Calculations on Pd3Cu4 (Fmmm) with LDA yield an electronic DOS in a window of about ±0.4 eV centered on the Fermi energy of 0.578 states/eV per atom. With HSE06, we obtain for Ag_Zr⁰ in Zr2AgAl2 (P4/mbm) (40-atom cell) an electronic DOS in a window of about ±0.4 eV centered on the Fermi energy of 0.389 states/eV per atom. Calculations on a (11-20)-oriented surface of KIrS2 (P-3m1) (3.7 Å film) with r2SCAN yield a surface energy γ of 0.73 J/m². Calculations on MnNi3 (I4/mmm) with HSE06 yield an electronic DOS in a window of about ±0.2 eV centered on the Fermi energy of 0.287 states/eV per atom, a spin polarisation near the Fermi level of -25.13 % and a highest spin moment of any atom of 3.867 μ_B. Measurements on MnNi3 (Cu3Au type, ordered, Pm-3m) find an ordered moment of 3.18 μB (for Mn, 298 K, neutron diffraction). Calculations on AsNbO4 (P-1) with HSE06 yield a calculated largest eigenvalue gap in the neighborhood of the Fermi level of 3.806 eV and a calculated HOMO-LUMO energy gap ΔEHL of 3.806 eV. Calculations on a (010)-oriented surface of Zr2CrN3 (Immm) (9.0 Å film) with HISS yield a vacuum work function of 2.13 eV. Calculations on Cd8SSe3Te4 (P3m1) with PBEsol yield a calculated HOMO-LUMO energy gap ΔEHL of 0.118 eV. With r2SCAN, we obtain for a (100)-oriented surface of AgCuS (silver copper sulfide) (Pnma) (11.9 Å film) an EA of 2.96 eV. With LDA, we obtain for the (10-11) surface of Li2UN2 (P-3m1) (10.5 Å film) (remark: doubtful: it includes the strain energy of another functional's geometry) a surface energy γ of 1.16 J/m². Calculations on Pd6Ag5Bi (Cmmm) with PBEsol yield a K0 of 149 GPa. With optPBE-vdW, we obtain for a (10-10)-oriented surface of MgScNi (P-62m) (6.1 Å film) an electronic DOS in a window of about ±0.2 eV centered on the Fermi energy of 0.896 states/eV per atom. With r2SCAN, we obtain for As substituting for Se in chalcopyrite CuGaSe2 (I-42d) (1 in 16) a cell length a of 5.591 Å, a unit-cell edge length c of 11.16 Å, a doped-site bond distance d_avg, averaged over the 4 nearest neighbours of 2.365 Å and a change in average atomic volume of -0.071 %. Calculations on substitutional vanadium on the Al site in 211 MAX phase Ti2AlC (1 in 8) with r2SCAN yield a cell length a of 3.046 Å, a unit-cell edge length c of 13.76 Å, a doped-site bond distance d_avg, averaged over the 12 nearest neighbours of 2.966 Å and a change in average atomic volume of -0.266 %. Calculations on Zn_Ni (site 2 of 3) in Fe2Pd3Ni3 (Pmmm) (1 in 12) with PBEsol yield an electronic DOS in a window of about ±0.4 eV centered on the Fermi energy of 0.931 states/eV per atom, a spin polarisation near the Fermi level of -62.59 % and a highest spin moment of any atom of 3.121 μ_B. With PBEsol, we obtain for Si_P in Zn2MnPN4 (Fmm2) (1 in 4) a calculated HOMO-LUMO energy gap ΔEHL of 0.000 eV. With r2SCAN, we obtain for LiCrCoIO6 (R3) (remark: doubtful: it includes the strain energy of another functional's geometry) a ΔHf of -1.27 eV atom⁻¹.